At the PET-OMAD-S (machine-learned potential) level, Mo2Ga2C (#194) shows a softest optical mode frequency at q = 0 (negative if unstable) of 19.82 1/cm.
At the SevenNet-0 (machine-learned potential) level, TaZrCN (#166) shows a softest optical mode frequency at q = 0 (negative if unstable) of 56.51 1/cm.
At the DFT-PBEsol level, Ca2Ir4CdSi3 (#115) shows a softest optical mode frequency at q = 0 (negative if unstable) of 56.42 1/cm.
According to DFT-HSE06, TiPt2Al5 (I4/mmm) has a softest optical mode frequency at q = 0 (negative if unstable) of 84.00 1/cm.
At the DFT-r2SCAN level, Rb3NbO8 (#121) (in the unit cell of K3NbO8) shows a softest optical mode frequency at q = 0 (negative if unstable) of 55.49 1/cm, a direction-averaged optical dielectric constant of 2.851, a direction-averaged n(0) of 1.688 and an optical anisotropy Δn (n_e − n_o) of 0.010.
At the PET-OMat-S (machine-learned potential) level, Ti3Fe2Pt (#123) shows a softest optical mode frequency at q = 0 (negative if unstable) of 58.81 1/cm.
At the PET-OMat-S (machine-learned potential) level, ordered GaTe0.5S0.5 (#123) shows a softest optical mode frequency at q = 0 (negative if unstable) of -127.9 1/cm.
At the MACE-MPA-0 (machine-learned potential) level, HgSnBi (#107) shows a softest optical mode frequency at q = 0 (negative if unstable) of 33.26 1/cm.